DFT results

elementary step *Si₃H₈ → *SiH₃SiH₂SiH₂ + *H on the Ni/Si-terminated (010) facet of NiSi in the cell setting with b < a < c
functional: harmonic transition-state theory on RPBE//rev-vdW-DF2
remark: an adsorbate has partly split; the barrier may be too low, as DFT didn't follow the whole path
log10 of the reverse rate constant in s⁻¹ at 300 °C, per site at unit coverages: 5.3

alpha-quartz GeO2 (P3121), F on O's site next to a vacancy of O, charge +1, atom: Ge with 3 O at 1.74 to 2.04 Å and 1 Ge at 2.48 Å, part of the defect
functional: r²SCAN
ground-state partial charge on germanium from Bader analysis: 1.76 e
Bader charge difference Δq of Ge (defective minus pristine crystal): -0.76 e

W-O hydrolysis step in acidic wet etching of WO₃ (modeled by the WO₂(OH)-OWO₂OH cluster) with aqueous H₃O⁺, no explicit water beyond the model, etchant concentration 1 mol·L⁻¹, hydrolysis mechanism
functional: r2SCAN-D4/SMD//B3LYP-D4
remark: this method missed its lab check; in ωB97M-V/SMD it lies below a neighboring minimum, so is no barrier from that side; includes the metal's uptake of water; the metal may hold too few waters; with so few waters the separated reactants lie too high, so the etchant seems too reactive; forms with a further bridge, which can be much lower, were left out
G(TS) − ΣG(isolated reactants) for W–O bond cleavage at 25 °C: 14.3 kJ/mol

a C dangling bond (backed by three Si) with added CH3 near the interface of SiO2 on the polar faces of 4H-SiC, 0.9 Å into the 4H-SiC from interface 2, the C face, (000-1), of 4H-SiC against SiO2
functional: r²SCAN
remark: one site in one model; shallow levels aren't counted; a lower structure may be missing; its depth differs with its charge
q (stable for all EF in the 4H-SiC gap): 0.00 e